DFT results

(11$\bar{2}$0) hexagonal MoN surface (P6$_3$/mmc), d$_{slab}$ = 4.3 Å / vdW-DF-cx (remark: doubtful) / mean density of states in a window of roughly ±0.2 eV centred on E$_F$: 0.465 states/eV per atom
(110) γ-CuTi-type TiAg surface, d$_{slab}$ = 8.1 Å / GGA-PBE / mean density of states in a window of roughly ±0.2 eV centred on E$_F$: 1.149 states/eV per atom
body-centered cubic Li / r²SCAN / mean density of states in a window of roughly ±0.2 eV centred on E$_F$: 0.438 states/eV per atom / mean magnitude of the group velocity on the Fermi surface: 9.322 10⁵ m/s
(11$\bar{2}$0) hexagonal PdAg$_3$ surface (P$\bar{6}$m2), d$_{slab}$ = 7.0 Å / GGA-PBEsol / mean density of states in a window of roughly ±0.2 eV centred on E$_F$: 0.448 states/eV per atom
(110) rock salt InN surface (Fm$\bar{3}$m), d$_{slab}$ = 11.5 Å / GGA-PBEsol / mean density of states in a window of roughly ±0.2 eV centred on E$_F$: 0.172 states/eV per atom
(11$\bar{2}$0) trigonal BaSi$_2$ surface, d$_{slab}$ = 6.1 Å / RPBE+D3 / mean density of states in a window of roughly ±0.2 eV centred on E$_F$: 0.508 states/eV per atom
Ba$_2$IrO$_4$, (001) surface slab, ≈13-Å-thick layer with the outermost Ba substituted by Pb, indices in the ordered crystal's lattice basis / GGA-PBEsol / mean density of states in a window of roughly ±0.2 eV centred on E$_F$: 0.540 states/eV per atom
(001) cubic TaB surface (Fm$\bar{3}$m), d$_{slab}$ = 9.2 Å / GGA-PBE / mean density of states in a window of roughly ±0.2 eV centred on E$_F$: 0.205 states/eV per atom
Ag, (111) film, about 9 Å thick / WC / mean density of states in a window of roughly ±0.2 eV centred on E$_F$: 0.305 states/eV per atom
In (Im-3m), (111) surface, 15.1 Å film / GGA-PBE (remark: doubtful) / mean density of states in a window of roughly ±0.2 eV centred on E$_F$: 0.311 states/eV per atom
Li2Ag (R3m) / GGA-PBE / mean density of states in a window of roughly ±0.2 eV centred on E$_F$: 0.367 states/eV per atom / mean magnitude of the group velocity on the Fermi surface: 8.776 10⁵ m/s / Hill shear modulus: 9.73 GPa / Young's modulus E in the Hill approximation: 26.41 GPa / elastic stiffness coefficient c$_{11}$: 50.59 GPa / elastic stiffness coefficient c$_{12}$: 33.12 GPa
triclinic NbMoWS$_6$ (P1), 2D form, 2 ML / GGA-PBEsol / mean density of states in a window of roughly ±0.2 eV centred on E$_F$: 0.405 states/eV per atom
(010) orthorhombic Ag$_2$CuSb surface (Pmn2$_1$), d$_{slab}$ = 10.3 Å / r²SCAN / mean density of states in a window of roughly ±0.2 eV centred on E$_F$: 0.258 states/eV per atom
hexagonal BiPd (P6$_3$/mmc) / WC / mean density of states in a window of roughly ±0.2 eV centred on E$_F$: 0.476 states/eV per atom / mean magnitude of the group velocity on the Fermi surface: 8.586 10⁵ m/s
(10$\bar{1}$0) trigonal Al$_2$Cu surface (P$\bar{3}$m1), d$_{slab}$ = 5.0 Å / GGA-PBE / mean density of states in a window of roughly ±0.2 eV centred on E$_F$: 0.473 states/eV per atom
(100) rutile-type CrO$_2$ surface, d$_{slab}$ = 4.4 Å / GGA-PBEsol / mean density of states in a window of roughly ±0.2 eV centred on E$_F$: 0.345 states/eV per atom / spin polarization near the Fermi level: 100 % / largest atomic spin magnetic moment: 1.967 μB